According to rev-vdW-DF2, an interstitial P atom beneath the IrSi(011) surface with Si termination (axes b < a < c, 1.3 P atoms/nm², most stable site up to 2.15 Å deep) (remark: a host atom moved far off its site; metastable, as a structure with a displaced host atom lies over 1 eV lower) has a h_P above the clean-surface top atomic plane of -1.50 angstrom, a d_min(P–Ir) of 2.18 angstrom, a d_min(P–Si) of 2.37 angstrom and a partial charge on P from Bader analysis of -0.13 e.